Calculated properties

Compound  Space group  Case  Functional  Remark  Smallest-magnitude principal value of the ²⁷Al hyperfine tensor [MHz]  ²⁷Al principal hyperfine constant A_ii (middle in magnitude) [MHz]  Principal ²⁷Al hyperfine coupling of largest magnitude [MHz]
alpha-Al2O3  #167  aluminum vacancy (V_Al), charge -2, spin 1/2, about C1 symmetry, nucleus: Al with 6 O at 1.86 to 1.94 Å, 1.89 Å from the atom with the most spin  HSE06  the isotropic part lacks core polarization  -17.3  -20.5  -20.8